Computed values

| crystal | symmetry | case | theory | result |
|---|---|---|---|---|
| C3U2W2 | C2/m | - | DFT-r2SCAN | ΔH_f -0.20 eV per atom |
| Al2CrO4 | I41/amd | - | DFT-HSE06 | lowering of the HSE06 energy gap when all spins are set parallel 0.64 eV; HSE06 band gap in the ferromagnetic state 2.55 eV |
| Fe4NiP | Cmmm | - | DFT-r2SCAN | ΔH_f -0.10 eV per atom |
| Co3Li2O8Y | R-3m | double counting: following, kelvin: 600 | PBEsol+DMFT at 600 K, paramagnetic | DMFT-calculated electronic gap of the paramagnet 0.0 eV; correlation-induced mass enhancement calculated with DMFT 2.1; Sommerfeld parameter γ per f.u. in dynamical mean-field theory (DMFT) 51.4 mJ/(mol K²); largest long-lived local moment of the paramagnet along a single axis from dynamical mean-field theory 0.6 μ_B; maximum instantaneous local moment along a single axis (DMFT) 1.41 μ_B |
| N2ScTi | R-3m | - | DFT-r2SCAN | volume 10.3 A^3/atom |
| Au2CuS2Tl | Cmce | - | DFT-HSE06 | theoretical direct band gap 2.53 eV; D_calc 7.02 g cm⁻³; energy above the convex hull of competing phases 18 meV/atom |
| P2TiW | P63/mmc | - | DFT-r2SCAN | net magnetic moment μ 0.00 μB/atom |
| LiCoP3O9 | P212121 | - | r²SCAN+U | D_calc 3.22 g cm⁻³; energy above the convex hull of competing phases -7 meV/atom |
| Co5H | C2221 | - | DFT-r2SCAN | net magnetic moment μ 1.43 μB/atom |
| Os2TaTi | P4/mmm | - | DFT-PBE | ΔH_f -0.48 eV per atom |
| CsCd4As3 | P4/mmm | - | DFT-HSE06 | theoretical band-gap energy 0.84 eV |
| BaO6WZr | P6322 | - | DFT-r2SCAN | net magnetic moment μ 0.00 μB/atom |